Calculated properties

crystal; case; theory; remark; NQCC C_Q for ¹⁷O [MHz]
amorphous phase of InGaZnO4 (270 K/ps quench); O atom (bonded to 3 In and 1 Zn at 2.06 to 2.19 Å), pristine, quenched model 3; r2SCAN with semicore states; "such values missed their lab check; a learned potential made the glass"; 3.31